First-principles data

Compound; Space group; Method; Remark; Enthalpy of formation [eV/atom]
CaMgIn; I4/mmm, no. 139; DFT-PBEsol; -; -0.3
Ga₅PAsSb₃; R3m, no. 160; N12; doubtful: it includes the strain energy of another functional's geometry; -0.2
Sr₂AuAs; Fm3̄m, no. 225; vdW-DF3-opt1; -; -1.0
Y₆Co₄NiPd; I4/mmm, no. 139; DFT-HSE06; -; -0.5
PVO₄; I4₁/amd, no. 141; rSCAN; doubtful: it includes the strain energy of another functional's geometry; -2.5
Hf₃TaN; Pm3̄m, no. 221; MS0; -; -0.7
Zr3TaC; Pm-3m; r2SCAN+D3(BJ)+SOC; -; -0.2
ScNi₂P₂; I4/mmm, no. 139; DFT-r2SCAN; -; -1.0